DFT results

tetragonal Rb5AgO2Te (#123) / SevenNet-l3i5 (machine-learned potential) / lowest zone-center optical phonon frequency (negative if imaginary) 36.80 1/cm
cubic TiV2Ir (#216) / SevenNet-0 (machine-learned potential) / lowest zone-center optical phonon frequency (negative if imaginary) 91.37 1/cm
tetragonal TaWV2Ge2 (#99) / DFT (PBEsol) / lowest zone-center optical phonon frequency (negative if imaginary) 71.60 1/cm
1T-HfSe2 (#164), uniaxially strained by -1.6% along [1-100] / rev-vdW-DF2 / lowest zone-center optical phonon frequency (negative if imaginary) 96.61 1/cm
monoclinic Sn4PbGeSi2 (#8), -1.5% equibiaxial strain in (001) / DFT (r2SCAN) / lowest zone-center optical phonon frequency (negative if imaginary) 20.69 1/cm
Y2CN2O2 (P-3m1), +2.25% shear strain between [11-20] and [1-100] / DFT (r2SCAN) / lowest zone-center optical phonon frequency (negative if imaginary) 120.5 1/cm / average high-frequency dielectric constant 3.798 / orientationally averaged refractive index in the long-wavelength limit 1.949
AgAl4 (R-3m) / hybrid DFT (HSE06) / lowest zone-center optical phonon frequency (negative if imaginary) 72.84 1/cm
tetragonal LuBiV2O8 (#82) / PET-OMat-S (machine-learned potential) / lowest zone-center optical phonon frequency (negative if imaginary) 86.59 1/cm
cubic Ba3SiO5 (#215) / MACE-MPA-0+D3(BJ) (machine-learned potential) / lowest zone-center optical phonon frequency (negative if imaginary) 30.28 1/cm
tetragonal ordered Y3CuAl0.5In1.5 (#107) / DFT (r2SCAN) / lowest zone-center optical phonon frequency (negative if imaginary) 39.02 1/cm
SbSeCl (C2/m), +3% biaxial strain in the (100) plane / DFT-LDA / lowest zone-center optical phonon frequency (negative if imaginary) 48.83 1/cm
tetragonal Ti2NbMg (#123) / DFT (PBEsol) / lowest zone-center optical phonon frequency (negative if imaginary) 156.8 1/cm